Calculated properties

Task: estimate the r²SCAN result for triclinic Mo₁₂O₄₉Rb₈Zn₈ [P1].
Answer: net magnetic moment 0.00 μB per atom

Q: What does r²SCAN give for a (101̄0)-oriented surface of wurtzite beryllium telluride [P6₃mc] (against: CdTe)?
A: The semilocal ionisation energy is 5.33 eV and the semilocal electron affinity is 2.77 eV.

Q: What does r²SCAN give for a (112)-oriented surface of monoclinic CFe₁₂N₂ [C2/c]?
A: The surface energy is 2.12 J/m².

Q: What does r²SCAN give for rhombohedral Li₅N₃Zn₂ [R3̄m]?
A: The calculated band gap is 1.15 eV.

Q: What does r²SCAN give for a (321)-oriented surface of cubic Ga₃Ge₄Ni₃ [Im3̄m] (spin polarization neglected)?
A: The work function is 4.57 eV.

Task: estimate the HSE06 without dispersion (on r2SCAN+rVV10's structures) result for rhombohedral Ba₂Bi₃Y₂ [R3̄m] (scheme: MBD-FI, parts: layers).
Answer: exfoliation energy in HSE06 without a dispersion term 29.2 meV/Å²

Task: estimate the r2SCAN+rVV10 result for rhombohedral ordered SnTe₀.₅Se₀.₅ [R3̄m].
Answer: calculated band gap 0.00 eV

Q: What does HSE give for triclinic Al₈F₃Ga₇H₂K₁₅NO₂₈ [P1]?
A: The volume is 15.0 Å³ per atom.